At the r²SCAN+rVV10 level, Na2TiTeO6 (R3) shows an energy of formation of -2.18 eV/atom. At the r²SCAN+rVV10 level, NaLiS (P4/nmm) shows a density of 1.99 g/cm³, an energy above competing phases of -16 meV/atom and a cohesive energy of 3.35 eV/atom. At the G0W0 from r²SCAN, before the exciton level, SrO2 (I4/mmm) shows a calculated band gap by G0W0, before the exciton of 5.92 eV. At the r2SCAN meta-GGA level, YNb4N5 (R-3m) shows an energy of formation of -1.40 eV/atom. At the r2SCAN meta-GGA level, Li2BeO2 (Ibam) shows a net moment of 0.00 μB/atom. According to r2SCAN meta-GGA, Re2FeB2 (Immm) has a shear modulus of 164 GPa and a Young's modulus of 424 GPa. At the r2SCAN meta-GGA level, Hf3TaC4 (R-3m) shows a net moment of 0.00 μB/atom. According to r²SCAN+U, BiNiF6 (R-3) has an energy of formation of -2.22 eV/atom. At the DFT (PBE) level, ScZrCoZn (F-43m) shows an energy of formation of -0.29 eV/atom. According to HSE06 hybrid DFT, LiPbF3 (R3c) has a calculated band gap of 5.67 eV. At the DFT (PBE) level, NaCd4As3 (R-3m) shows a calculated band gap of 0.00 eV. According to r2SCAN meta-GGA, Co2NiB (Pnma) has an energy of formation of -0.14 eV/atom. At the r²SCAN+U level, KCoO2 (Pna21) shows a largest atomic moment of 2.71 μB, a magnetisation of 0.00 T and a lead of parallel spins over the best other order of -244 meV per magnetic atom. According to HSE06, on the structure from r²SCAN, Li5NCl2 (R-3m) has an electronic permittivity in HSE06 of 3.31. At the r2SCAN meta-GGA level, LuSc3O6 (R3) shows a density of 5.56 g/cm³, an energy above competing phases of 43 meV/atom and a cohesive energy of 7.16 eV/atom. At the r²SCAN+rVV10 level, CsAcO2 (R-3m) shows an energy of formation of -2.80 eV/atom.